{"formula": "aqueous oxidation of the Si-H bond of Si(SiH3)(CH3)(OH)-H (a cluster model of silicon with carbon) by HO2⁻", "case": "3 further explicit waters, etchant at 1 mol/L, multistep oxidation", "xc": "LC-ωPBE-D3(BJ)/SMD//B3LYP-D4", "remark": "this method missed its lab check; the change with temperature is unreliable", "log10 of the pseudo-first-order Eyring rate constant per bond in s⁻¹ at 80 °C and 1 mol/L etchant": -1.3}
{"formula": "Si-Si bond cleavage in Si(SiH3)(OH)2-SiH3 (a cluster model of silicon) by NH2O⁻ in aqueous solution", "case": "3 further explicit waters, etchant at 1 mol/L, associative path", "xc": "DLPNO-CCSD(T)/CBS//B3LYP-D4 plus ωB97M-V/SMD solvation", "remark": "this method missed its lab check; the change with temperature is unreliable", "log10 of the pseudo-first-order Eyring rate constant per bond in s⁻¹ at 80 °C and 1 mol/L etchant": 7.2}
{"formula": "the aqueous cleavage of the Si-Cl bond of SiCl(OH)2-Cl by HF", "case": "3 further explicit waters, etchant at 1 mol/L, associative path", "xc": "LC-ωPBE-D3(BJ)/SMD//B3LYP-D4", "remark": "this method missed its lab check; the change with temperature is unreliable", "log10 of the pseudo-first-order Eyring rate constant per bond in s⁻¹ at 80 °C and 1 mol/L etchant": 4.5}
{"formula": "Si–O bond cleavage in the silicon oxynitride cluster model Si(NH2)3-OSiH3 by HF together with H3O⁺ in aqueous solution", "case": "3 further explicit waters, etchant at 1 mol/L, its parts already together, associative path", "xc": "PBE0-D3(BJ)/SMD//B3LYP-D4", "remark": "this method missed its lab check; the change with temperature is unreliable; probably overstates the barrier, as another protonated group would leave first", "log10 of the Eyring rate constant per bond (s⁻¹) at 80 °C and 1 M preassociated etchant": -2.0}
{"formula": "aqueous oxidation of the Si-Si bond of SiH2(OH)-SiH2PH2 (a cluster model of phosphorus-doped silicon) by peracetic acid", "case": "3 further explicit waters, etchant at 1 mol/L, multistep oxidation", "xc": "LC-ωPBE-D3(BJ)/SMD//B3LYP-D4", "remark": "this method missed its lab check; the change with temperature is unreliable", "log10 of the pseudo-first-order Eyring rate constant per bond in s⁻¹ at 80 °C and 1 mol/L etchant": -3.6}
{"formula": "the aqueous cleavage of the Ga-N bond of [Ga(OH)3-NH2]⁻ (a cluster model of GaN in an alkali) by OH⁻", "case": "3 further explicit waters, etchant at 1 mol/L, hydrolysis", "xc": "LC-ωPBE-D3(BJ)/SMD//B3LYP-D4", "remark": "this method missed its lab check; the change with temperature is unreliable; continuum solvation is poor at so high a charge; the metal has fewer neighbors than in many solids, so may react far more easily than its film; the metal may hold too few waters; ωB97M-V's barriers on metals are below measured ones", "log10 of the pseudo-first-order Eyring rate constant per bond in s⁻¹ at 80 °C and 1 mol/L etchant": 7.8}
{"formula": "water-induced Si–Ge bond scission in aqueous Si(GeH3)2F-GeH3 (a molecular model of SiGe)", "case": "3 further explicit waters, in pure water, associative path", "xc": "r2SCAN-D4/SMD//B3LYP-D4", "remark": "this method missed its lab check; the change with temperature is unreliable; ωB97M-V's barriers for Ge and SiGe are far above those from measured etch rates", "common logarithm of the transition-state theory (TST) rate per bond per second in pure water at 80 °C": -0.2, "common logarithm of the transition-state theory (TST) rate per bond per second in pure water at 160 °C": 0.7}
{"formula": "In–Sb bond oxidation in In(OH)2(H2O)-SbH2 (InSb cluster model) by aqueous H2O2", "case": "3 further explicit waters, etchant at 1 mol/L, multistep oxidation", "xc": "PBE0-D3(BJ)/SMD//B3LYP-D4", "remark": "this method missed its lab check; the change with temperature is unreliable; the metal has fewer neighbors than in many solids, so may react far more easily than its film; the metal may hold too few waters; ωB97M-V's barriers on metals are below measured ones", "log10 of the pseudo-first-order Eyring rate constant per bond in s⁻¹ at 80 °C and 1 mol/L etchant": -2.4}
{"formula": "the aqueous cleavage of the Si-O bond of SiF3-OB(OH)3⁻ (a cluster model of borosilicate glass) by water (helped by H3PO4)", "case": "3 further explicit waters, etchant at 1 mol/L, associative path", "xc": "r2SCAN-D4/SMD//B3LYP-D4", "remark": "this method missed its lab check; the change with temperature is unreliable", "log10 of the pseudo-first-order Eyring rate constant per bond in s⁻¹ at 80 °C and 1 mol/L etchant": 8.9, "log10 of the pseudo-first-order Eyring rate constant per bond in s⁻¹ at 160 °C and 1 mol/L etchant": 7.4}
{"formula": "aqueous cleavage of the B-O bond of B(OH)2-OPO(OH)2 (a cluster model of borophosphosilicate glass) by HF with H3O⁺", "case": "3 further explicit waters, etchant at 1 mol/L, its parts already together, associative path", "xc": "PBE0-D3(BJ)/SMD//B3LYP-D4", "remark": "this method missed its lab check; the change with temperature is unreliable", "log10 of the Eyring rate constant per bond (s⁻¹) at 80 °C and 1 M preassociated etchant": 6.3}
{"formula": "aqueous cleavage of the Si-N bond of Si(OH)2-NH in the ring Si(OH)2NH(SiH2NH) (a cluster model of silicon nitride) by F⁻", "case": "3 further explicit waters, etchant at 1 mol/L, associative path", "xc": "DLPNO-CCSD(T)/CBS//B3LYP-D4 plus ωB97M-V/SMD solvation", "remark": "this method missed its lab check; the change with temperature is unreliable; ωB97M-V's Si-N barriers are far below those from measured etch rates", "log10 of the pseudo-first-order Eyring rate constant per bond in s⁻¹ at 80 °C and 1 mol/L etchant": 5.5}
{"formula": "Si-O bond breaking by liquid water in a cluster model of HSQ (SiH(OH)2-OSiH3)", "case": "3 further explicit waters, in pure water, associative path", "xc": "DLPNO-CCSD(T)/CBS//B3LYP-D4 plus ωB97M-V/SMD solvation", "remark": "this method missed its lab check; the change with temperature is unreliable", "common logarithm of the transition-state theory (TST) rate per bond per second in pure water at 80 °C": -2.6, "common logarithm of the transition-state theory (TST) rate per bond per second in pure water at 160 °C": -1.6}